Computed values

| Formula | Symmetry | Theory | Calculated band gap Eg [eV] |
|---|---|---|---|
| KY(C2O4)2·4H2O | I4_1/a, No. 88 | HSE06 | 5.3 |